At the mBEEF level, CrSb3Se6S2 (C2/m) shows a density of states within about 0.4 eV of the Fermi energy of 0.292 states/eV per atom, a spin polarization near E<sub>F</sub> of -4.72 % and a maximum local spin moment of 2.913 μB.
According to optB88-vdW, IrWO<sub>4</sub> (I4<sub>1</sub>md) has a density of states within about 0.4 eV of the Fermi energy of 0.468 states/eV per atom.
At the MS1 level, Sr<sub>2</sub>AgHgBi<sub>2</sub> (P3m1) (biaxial ε<sub>∥</sub> = -0.75%, (0001) plane) shows a density of states within about 0.4 eV of the Fermi energy of 0.248 states/eV per atom.
According to PBEsol, Zr<sub>5</sub>Ge<sub>3</sub> (P6<sub>3</sub>/mcm) (pressurized to 3 GPa) has a density of states within about 0.4 eV of the Fermi energy of 0.521 states/eV per atom.
At the PBEsol level, Ni<sub>9</sub>PdSn<sub>2</sub> (P4/mmm) shows a density of states within about 0.4 eV of the Fermi energy of 1.249 states/eV per atom, a spin polarization near E<sub>F</sub> of -21.82 % and a maximum local spin moment of 0.469 μB.
At the PBEsol level, ordered TaW<sub>4.5</sub>Mo<sub>0.5</sub> (P-3m1) (biaxial ε<sub>∥</sub> = -1.6%, (11-20) plane) shows a density of states within about 0.4 eV of the Fermi energy of 0.399 states/eV per atom, a strain energy of 13.76 meV per atom and a mean in-plane stress σ<sub>∥</sub> (positive = tensile) of -8.946 GPa.
According to PBEsol+SOC, Rb<sub>2</sub>LiNiF<sub>6</sub> (Fm-3m) (FM) has a density of states within about 0.4 eV of the Fermi energy of 0.284 states/eV per atom, a maximum local spin moment of 0.796 μB and a maximum absolute m<sub>orb</sub> over all atomic sites of 0.055 μB.
At the HSE06 level, CoNi<sub>4</sub>Fe<sub>3</sub> (I4/mmm) (with the lattice vectors of CoPt<sub>4</sub>Fe<sub>3</sub>) (remark: doubtful: the cells may be in different spin or electronic states, so their differences needn't come from the stated change) shows a density of states within about 0.4 eV of the Fermi energy of 0.407 states/eV per atom and a spin polarization near E<sub>F</sub> of -35.78 %.
At the BEEF-vdW level, HfZr<sub>2</sub>PdNi<sub>3</sub>Sb<sub>4</sub> (Pm) shows a density of states within about 0.4 eV of the Fermi energy of 0.495 states/eV per atom.
At the BEEF-vdW level, ordered Si<sub>1.5</sub>Sn<sub>0.5</sub>C (P3m1) (under biaxial strain of +1.5% in the (0001) plane, other dimensions fixed) shows a density of states within about 0.4 eV of the Fermi energy of 0.104 states/eV per atom, a strain energy of 5.858 meV per atom and a mean in-plane stress σ<sub>∥</sub> (positive = tensile) of 3.913 GPa.
According to PBEsol, Sc<sub>6</sub>Zr<sub>3</sub>SO<sub>2</sub> (C2/m) (shear strain of +6.75% between the [001] and [010] directions) has a density of states within about 0.4 eV of the Fermi energy of 0.949 states/eV per atom, a strain energy of 9.988 meV per atom and a shearing stress (τ) of 2.580 GPa.
According to LDA, Hf2NiSi3 (Fmmm) has a density of states within about 0.4 eV of the Fermi energy of 0.265 states/eV per atom.